Calculated properties

rutile TiO2, V_O, M_tot = 0 μ_B at q = +2, M_tot = 1 μ_B at q = +1 by DFT-HSE06 (remark: depends on the cell's size; such values missed their lab check) → reorganization energy in charge state +2, from the optimized geometry of charge state +1 0.91 eV, dimensionless Huang–Rhys coupling constant S for the defect relaxing in charge state +2 from its charge +1 geometry 18, effective vibrational quantum ħΩ at charge +2 along the generalized coordinate Q between charge states +2 and +1 43 meV, effective vibrational quantum ħΩ at charge +1 along the generalized coordinate Q between charge states +2 and +1 38 meV
wurtzite AlN (space group P63mc), Al on N's site, net spin 2 μB at charge 0 and 1 μB at charge -1 by HISS (remark: such values missed their lab check) → reorganization energy in charge state 0, from the optimized geometry of charge state -1 0.72 eV, dimensionless Huang–Rhys coupling constant S for the defect relaxing in charge state 0 from its charge -1 geometry 13, effective vibrational quantum ħΩ at charge 0 along the generalized coordinate Q between charge states 0 and -1 46 meV, reorganization energy in charge state -1, from the optimized geometry of charge state 0 0.72 eV, dimensionless Huang–Rhys coupling constant S for the defect relaxing in charge state -1 from its charge 0 geometry 13, effective vibrational quantum ħΩ at charge -1 along the generalized coordinate Q between charge states 0 and -1 46 meV
β-Si3N4 (space group P63/m), V_N–C_Si center, at the N site with 3 Si neighbors (average distance 1.74 Å), spin moment 1 μB in the 0 charge state and 0 μB in the -1 charge state, with the 0 charge state in a metastable structure by HISS (remark: such values missed their lab check) → reorganization energy in charge state 0, from the optimized geometry of charge state -1 1.23 eV, dimensionless Huang–Rhys coupling constant S for the defect relaxing in charge state 0 from its charge -1 geometry 16, effective vibrational quantum ħΩ at charge 0 along the generalized coordinate Q between charge states 0 and -1 70 meV, reorganization energy in charge state -1, from the optimized geometry of charge state 0 1.07 eV, dimensionless Huang–Rhys coupling constant S for the defect relaxing in charge state -1 from its charge 0 geometry 13, effective vibrational quantum ħΩ at charge -1 along the generalized coordinate Q between charge states 0 and -1 77 meV
3C-SiC, Mn_Si, M_tot = 2 μ_B at q = +1, M_tot = 3 μ_B at q = 0 by HISS (remark: such values missed their lab check) → reorganization energy in charge state +1, from the optimized geometry of charge state 0 0.32 eV, dimensionless Huang–Rhys coupling constant S for the defect relaxing in charge state +1 from its charge 0 geometry 4.6, effective vibrational quantum ħΩ at charge +1 along the generalized coordinate Q between charge states +1 and 0 60 meV, reorganization energy in charge state 0, from the optimized geometry of charge state +1 0.35 eV, dimensionless Huang–Rhys coupling constant S for the defect relaxing in charge state 0 from its charge +1 geometry 4.8, effective vibrational quantum ħΩ at charge 0 along the generalized coordinate Q between charge states +1 and 0 66 meV
hafnon (HfSiO4), Si_Hf, M_tot = 0 μ_B at q = 0, M_tot = 1 μ_B at q = -1 by DFT-HSE06 (remark: such values missed their lab check) → reorganization energy in charge state 0, from the optimized geometry of charge state -1 2.26 eV, dimensionless Huang–Rhys coupling constant S for the defect relaxing in charge state 0 from its charge -1 geometry 50, effective vibrational quantum ħΩ at charge 0 along the generalized coordinate Q between charge states 0 and -1 42 meV, reorganization energy in charge state -1, from the optimized geometry of charge state 0 1.90 eV, dimensionless Huang–Rhys coupling constant S for the defect relaxing in charge state -1 from its charge 0 geometry 74, effective vibrational quantum ħΩ at charge -1 along the generalized coordinate Q between charge states 0 and -1 22 meV
zinc blende GaAs, V_As–Te_As center, M_tot = 0 μ_B at q = +2, M_tot = 1 μ_B at q = +1 by DD-r2SCAN (remark: one charge is never the lowest (negative U); such values missed their lab check) → reorganization energy in charge state +2, from the optimized geometry of charge state +1 0.45 eV, reorganization energy in charge state +1, from the optimized geometry of charge state +2 0.48 eV
α-quartz SiO2 (space group P3221), Ge_Si–B_Si center, total spin moment of 2 μB in the +1 charge state and 1 μB in the 0 charge state, with a metastable structure in the 0 charge state by DFT-HSE06 (remark: from an extrapolated curve; such values missed their lab check) → reorganization energy in charge state +1, from the optimized geometry of charge state 0 0.93 eV, dimensionless Huang–Rhys coupling constant S for the defect relaxing in charge state +1 from its charge 0 geometry 24
B1 MgO, H_i, M_tot = 0 μ_B at q = +1, M_tot = 1 μ_B at q = 0 by DFT-r2SCAN (remark: one charge is never the lowest (negative U); from an extrapolated curve; such values missed their lab check) → reorganization energy in charge state 0, from the optimized geometry of charge state +1 2.56 eV
zinc blende CdTe, Re_Cd, M_tot = 1 μ_B at q = +2, M_tot = 0 μ_B at q = +1 by DFT-r2SCAN (remark: such values missed their lab check) → reorganization energy in charge state +2, from the optimized geometry of charge state +1 0.14 eV, dimensionless Huang–Rhys coupling constant S for the defect relaxing in charge state +2 from its charge +1 geometry 11, effective vibrational quantum ħΩ at charge +2 along the generalized coordinate Q between charge states +2 and +1 10 meV, reorganization energy in charge state +1, from the optimized geometry of charge state +2 0.15 eV, dimensionless Huang–Rhys coupling constant S for the defect relaxing in charge state +1 from its charge +2 geometry 11, effective vibrational quantum ħΩ at charge +1 along the generalized coordinate Q between charge states +2 and +1 12 meV
monoclinic ZrO2 (space group P21/c), interstitial C, net spin 1 μB at charge +3 and 0 μB at charge +2, in a metastable form at charge +3 by HISS (remark: one charge is never the lowest (negative U); such values missed their lab check) → reorganization energy in charge state +3, from the optimized geometry of charge state +2 1.47 eV, dimensionless Huang–Rhys coupling constant S for the defect relaxing in charge state +3 from its charge +2 geometry 32, effective vibrational quantum ħΩ at charge +3 along the generalized coordinate Q between charge states +3 and +2 42 meV, reorganization energy in charge state +2, from the optimized geometry of charge state +3 1.78 eV, dimensionless Huang–Rhys coupling constant S for the defect relaxing in charge state +2 from its charge +3 geometry 33, effective vibrational quantum ħΩ at charge +2 along the generalized coordinate Q between charge states +3 and +2 51 meV
alpha-Al2O3 (space group R-3c), Si on Al's site next to interstitial H, net spin 0 μB at charge 0 and 1 μB at charge -1 by DD-r2SCAN (remark: such values missed their lab check) → reorganization energy in charge state 0, from the optimized geometry of charge state -1 1.90 eV, dimensionless Huang–Rhys coupling constant S for the defect relaxing in charge state 0 from its charge -1 geometry 24, effective vibrational quantum ħΩ at charge 0 along the generalized coordinate Q between charge states 0 and -1 73 meV, reorganization energy in charge state -1, from the optimized geometry of charge state 0 1.99 eV, dimensionless Huang–Rhys coupling constant S for the defect relaxing in charge state -1 from its charge 0 geometry 26, effective vibrational quantum ħΩ at charge -1 along the generalized coordinate Q between charge states 0 and -1 73 meV
rhombohedral perovskite LaAlO3, Ca_La, M_tot = 1 μ_B at q = 0, M_tot = 0 μ_B at q = -1 by DFT-HSE06 (remark: from an extrapolated curve; such values missed their lab check) → reorganization energy in charge state 0, from the optimized geometry of charge state -1 0.73 eV, dimensionless Huang–Rhys coupling constant S for the defect relaxing in charge state 0 from its charge -1 geometry 28
wurtzite GaN (space group P63mc), Zn_Ga–Cd_Ga center, total spin moment of 1 μB in the -1 charge state and 0 μB in the -2 charge state, with a metastable structure in the -2 charge state by DFT-HSE06 (remark: the pair isn't bound at some charges; such values missed their lab check) → reorganization energy in charge state -1, from the optimized geometry of charge state -2 0.37 eV, dimensionless Huang–Rhys coupling constant S for the defect relaxing in charge state -1 from its charge -2 geometry 8.4, effective vibrational quantum ħΩ at charge -1 along the generalized coordinate Q between charge states -1 and -2 34 meV, reorganization energy in charge state -2, from the optimized geometry of charge state -1 0.44 eV, dimensionless Huang–Rhys coupling constant S for the defect relaxing in charge state -2 from its charge -1 geometry 9.3, effective vibrational quantum ħΩ at charge -2 along the generalized coordinate Q between charge states -1 and -2 39 meV
ordered Hf0.5Zr0.5O2 (space group Pc), V_O–Mg_Hf center, on the O sublattice with 2 Hf and 1 Zr neighbours, average bond length 2.11 Å, total magnetization 1 μB for q = +1 and 0 μB for q = 0 by DD-r2SCAN (remark: one charge is never the lowest (negative U); from an extrapolated curve; such values missed their lab check) → reorganization energy in charge state +1, from the optimized geometry of charge state 0 1.33 eV, dimensionless Huang–Rhys coupling constant S for the defect relaxing in charge state +1 from its charge 0 geometry 34
zinc blende ZnSe (space group F-43m), V_Se, M_tot = 0 μ_B at q = +2, M_tot = 1 μ_B at q = +1 by HISS (remark: one charge is never the lowest (negative U); from an extrapolated curve; such values missed their lab check) → reorganization energy in charge state +1, from the optimized geometry of charge state +2 0.77 eV
cuprite Cu2O, Mg_Cu, total spin moment of 1 μB in the 0 charge state and 0 μB in the -1 charge state, with a metastable structure in the 0 charge state by DFT-HSE06 (remark: such values missed their lab check) → reorganization energy in charge state 0, from the optimized geometry of charge state -1 0.19 eV, dimensionless Huang–Rhys coupling constant S for the defect relaxing in charge state 0 from its charge -1 geometry 15, effective vibrational quantum ħΩ at charge 0 along the generalized coordinate Q between charge states 0 and -1 11 meV, reorganization energy in charge state -1, from the optimized geometry of charge state 0 0.19 eV, dimensionless Huang–Rhys coupling constant S for the defect relaxing in charge state -1 from its charge 0 geometry 13, effective vibrational quantum ħΩ at charge -1 along the generalized coordinate Q between charge states 0 and -1 12 meV
monoclinic HfO2, V_O–S_O center, 3-fold Hf-coordinated O site (mean distance 2.08 Å) and 3-fold Hf-coordinated O site (mean distance 2.08 Å), total magnetic moment 0 μB for q = 0 and 1 μB for q = -1, metastable configuration for q = 0 by DD-r2SCAN (remark: one charge is never the lowest (negative U); such values missed their lab check) → reorganization energy in charge state 0, from the optimized geometry of charge state -1 0.94 eV, dimensionless Huang–Rhys coupling constant S for the defect relaxing in charge state 0 from its charge -1 geometry 30, effective vibrational quantum ħΩ at charge 0 along the generalized coordinate Q between charge states 0 and -1 25 meV, effective vibrational quantum ħΩ at charge -1 along the generalized coordinate Q between charge states 0 and -1 24 meV
InGaZnO4 (space group P2/m), V_In–Ga_Zn center, ordered cation arrangement, at the In site with 6 O nearest neighbours, mean distance 2.19 Å, net magnetization 2 μB in charge state +2 and 1 μB in charge state +1 by DD-r2SCAN (remark: the same atoms are lower as another defect; such values missed their lab check) → reorganization energy in charge state +2, from the optimized geometry of charge state +1 1.16 eV, dimensionless Huang–Rhys coupling constant S for the defect relaxing in charge state +2 from its charge +1 geometry 36, effective vibrational quantum ħΩ at charge +2 along the generalized coordinate Q between charge states +2 and +1 28 meV, reorganization energy in charge state +1, from the optimized geometry of charge state +2 1.28 eV, dimensionless Huang–Rhys coupling constant S for the defect relaxing in charge state +1 from its charge +2 geometry 35, effective vibrational quantum ħΩ at charge +1 along the generalized coordinate Q between charge states +2 and +1 33 meV
3C-GaP, Sb_Ga, M_tot = 0 μ_B at q = +2, M_tot = 1 μ_B at q = +1 by HISS (remark: such values missed their lab check) → reorganization energy in charge state +2, from the optimized geometry of charge state +1 0.32 eV, dimensionless Huang–Rhys coupling constant S for the defect relaxing in charge state +2 from its charge +1 geometry 12, effective vibrational quantum ħΩ at charge +2 along the generalized coordinate Q between charge states +2 and +1 26 meV, reorganization energy in charge state +1, from the optimized geometry of charge state +2 0.30 eV, dimensionless Huang–Rhys coupling constant S for the defect relaxing in charge state +1 from its charge +2 geometry 12, effective vibrational quantum ħΩ at charge +1 along the generalized coordinate Q between charge states +2 and +1 24 meV
diamond cubic Si, Te_Si–C_Si center, M_tot = 1 μ_B at q = +1, M_tot = 0 μ_B at q = 0 by HISS (remark: such values missed their lab check) → reorganization energy in charge state +1, from the optimized geometry of charge state 0 0.16 eV, dimensionless Huang–Rhys coupling constant S for the defect relaxing in charge state +1 from its charge 0 geometry 4.3, effective vibrational quantum ħΩ at charge +1 along the generalized coordinate Q between charge states +1 and 0 36 meV, reorganization energy in charge state 0, from the optimized geometry of charge state +1 0.16 eV, dimensionless Huang–Rhys coupling constant S for the defect relaxing in charge state 0 from its charge +1 geometry 4.1, effective vibrational quantum ħΩ at charge 0 along the generalized coordinate Q between charge states +1 and 0 39 meV
CaF2 (space group Fm-3m), vacancy of Ca, net spin 0 μB at charge 0 and 1 μB at charge -1 by HISS (remark: a lower electronic state was found; such values missed their lab check) → reorganization energy in charge state 0, from the optimized geometry of charge state -1 3.63 eV, reorganization energy in charge state -1, from the optimized geometry of charge state 0 6.02 eV
monoclinic As2Te3, C_i by r2SCAN+rVV10 with HSE06 band edges (remark: a lower state may be missing; unreliable, as a larger cell changes the relaxation energy greatly; this method missed its lab check on levels) → reorganization energy for electron capture by the q = -1 defect 0.26 eV, avg. phonon energy (e⁻ capture at q = -1) 20 meV
BN (space group F-43m), N_B, M_tot = 0 μ_B at q = 0, M_tot = 1 μ_B at q = -1 by DFT-r2SCAN (remark: a lower electronic state was found; from an extrapolated curve; such values missed their lab check) → reorganization energy in charge state -1, from the optimized geometry of charge state 0 2.15 eV, dimensionless Huang–Rhys coupling constant S for the defect relaxing in charge state -1 from its charge 0 geometry 27
c-In2O3, C_O, M_tot = 1 μ_B at q = +3, M_tot = 0 μ_B at q = +2 by DD-r2SCAN (remark: it has rearranged away from the named sites; a lower state was found; one charge is never the lowest (negative U); from an extrapolated curve; such values missed their lab check) → reorganization energy in charge state +2, from the optimized geometry of charge state +3 1.05 eV, dimensionless Huang–Rhys coupling constant S for the defect relaxing in charge state +2 from its charge +3 geometry 50
C-type Y2O3, Cl_O, M_tot = 0 μ_B at q = +1, M_tot = 1 μ_B at q = 0 by DFT-r2SCAN (remark: from an extrapolated curve; such values missed their lab check) → reorganization energy in charge state 0, from the optimized geometry of charge state +1 1.06 eV, dimensionless Huang–Rhys coupling constant S for the defect relaxing in charge state 0 from its charge +1 geometry 27
beta-Ga2O3 (space group C2/m), Na_Ga, Ga site with O coordination number 6 and average bond distance 2.00 Å, supercell moment 1 μB for charge -1, 0 μB for charge -2 by DD-r2SCAN (remark: such values missed their lab check) → reorganization energy in charge state -1, from the optimized geometry of charge state -2 1.27 eV, dimensionless Huang–Rhys coupling constant S for the defect relaxing in charge state -1 from its charge -2 geometry 34, effective vibrational quantum ħΩ at charge -1 along the generalized coordinate Q between charge states -1 and -2 32 meV, reorganization energy in charge state -2, from the optimized geometry of charge state -1 1.42 eV, dimensionless Huang–Rhys coupling constant S for the defect relaxing in charge state -2 from its charge -1 geometry 34, effective vibrational quantum ħΩ at charge -2 along the generalized coordinate Q between charge states -1 and -2 37 meV
ceria (CeO2), Sc_Ce, M_tot = 1 μ_B at q = 0, M_tot = 0 μ_B at q = -1 by DD-r2SCAN (remark: from an extrapolated curve; such values missed their lab check) → reorganization energy in charge state 0, from the optimized geometry of charge state -1 0.96 eV, dimensionless Huang–Rhys coupling constant S for the defect relaxing in charge state 0 from its charge -1 geometry 28
ZnTe (space group F-43m), Cl_Te, M_tot = 1 μ_B at q = 0, M_tot = 0 μ_B at q = -1 by HISS (remark: one charge is never the lowest (negative U); such values missed their lab check) → reorganization energy in charge state 0, from the optimized geometry of charge state -1 0.72 eV